Computed values

Crystal; Space group; Theory; Result
NaTlO; P2₁/m; r2SCAN+rVV10; "pressure derivative of the average refractive index (dn/dP) 33.39 10⁻³ per GPa; highest photoelastic stress coefficient 87.3 per TPa; max. AOFM for longitudinal acoustic waves 80.04 10⁻¹⁵ s³/kg; maximum Brillouin figure of merit n⁷p²/(ρv) 738.9 10⁻⁹ m² s/kg"
BaAuTeF; Cmme; r2SCAN+rVV10; "pressure derivative of the average refractive index (dn/dP) 20.47 10⁻³ per GPa; highest photoelastic stress coefficient 45.9 per TPa; max. AOFM for longitudinal acoustic waves 129.75 10⁻¹⁵ s³/kg; maximum Brillouin figure of merit n⁷p²/(ρv) 1192 10⁻⁹ m² s/kg"
Cs₃Rb(O₂)₂; C2; r2SCAN+rVV10; "pressure derivative of the average refractive index (dn/dP) 12.49 10⁻³ per GPa; highest photoelastic stress coefficient 19.8 per TPa; max. AOFM for longitudinal acoustic waves 8.93 10⁻¹⁵ s³/kg; maximum Brillouin figure of merit n⁷p²/(ρv) 105.1 10⁻⁹ m² s/kg"
alpha-zinc dichloride; -; r2SCAN+rVV10; "pressure derivative of the average refractive index (dn/dP) 42.68 10⁻³ per GPa; highest photoelastic stress coefficient 28.7 per TPa; max. AOFM for longitudinal acoustic waves 37.03 10⁻¹⁵ s³/kg; maximum Brillouin figure of merit n⁷p²/(ρv) 439.8 10⁻⁹ m² s/kg"
Ba₂AsCl; R-3m; r2SCAN+rVV10; "pressure derivative of the average refractive index (dn/dP) 35.85 10⁻³ per GPa; highest photoelastic stress coefficient 21.38 per TPa; max. AOFM for longitudinal acoustic waves 53.5 10⁻¹⁵ s³/kg; maximum Brillouin figure of merit n⁷p²/(ρv) 1485.5 10⁻⁹ m² s/kg"
KSbS₂; P2₁/c; r2SCAN+rVV10; "pressure derivative of the average refractive index (dn/dP) 95.78 10⁻³ per GPa; max. AOFM for longitudinal acoustic waves 368.4 10⁻¹⁵ s³/kg; maximum Brillouin figure of merit n⁷p²/(ρv) 4600.3 10⁻⁹ m² s/kg"
vacancy-ordered double perovskite Cs2SnBr6; Fm-3m; r2SCAN+rVV10; "pressure derivative of the average refractive index (dn/dP) 60.24 10⁻³ per GPa; highest photoelastic stress coefficient 27.2 per TPa; max. AOFM for longitudinal acoustic waves 89.76 10⁻¹⁵ s³/kg; maximum Brillouin figure of merit n⁷p²/(ρv) 562.7 10⁻⁹ m² s/kg"
CaHgCl₄; I4₁/a; r2SCAN+rVV10; "pressure derivative of the average refractive index (dn/dP) 10.63 10⁻³ per GPa; highest photoelastic stress coefficient 20.49 per TPa; max. AOFM for longitudinal acoustic waves 6.05 10⁻¹⁵ s³/kg; maximum Brillouin figure of merit n⁷p²/(ρv) 163 10⁻⁹ m² s/kg"
lithium carbodiimide (Li₂CN₂); I4/mmm; r2SCAN+rVV10; "pressure derivative of the average refractive index (dn/dP) 5.91 10⁻³ per GPa; highest photoelastic stress coefficient 59 per TPa; max. AOFM for longitudinal acoustic waves 1.57 10⁻¹⁵ s³/kg; maximum Brillouin figure of merit n⁷p²/(ρv) 389.2 10⁻⁹ m² s/kg"
K₃Cu₃P₂; R-3m; r2SCAN; "pressure derivative of the average refractive index (dn/dP) 44.55 10⁻³ per GPa; highest photoelastic stress coefficient 105.18 per TPa; max. AOFM for longitudinal acoustic waves 168.66 10⁻¹⁵ s³/kg; maximum Brillouin figure of merit n⁷p²/(ρv) 1652.6 10⁻⁹ m² s/kg"
AgCuHgI₂Br₂; C2; r2SCAN+rVV10; "pressure derivative of the average refractive index (dn/dP) 46.25 10⁻³ per GPa; highest photoelastic stress coefficient 229.6 per TPa; max. AOFM for longitudinal acoustic waves 214.81 10⁻¹⁵ s³/kg; maximum Brillouin figure of merit n⁷p²/(ρv) 2630.6 10⁻⁹ m² s/kg"
Sb₂O₂(CO₃); Pc; r2SCAN; "pressure derivative of the average refractive index (dn/dP) 19.73 10⁻³ per GPa; highest photoelastic stress coefficient 15.45 per TPa; max. AOFM for longitudinal acoustic waves 24.05 10⁻¹⁵ s³/kg; maximum Brillouin figure of merit n⁷p²/(ρv) 605.2 10⁻⁹ m² s/kg"